At the r2SCAN+SOC level, NiAgCu5 (I4mm) shows a density of electronic states g(E) within roughly 0.4 eV on either side of the Fermi level of 0.513 states/eV per atom.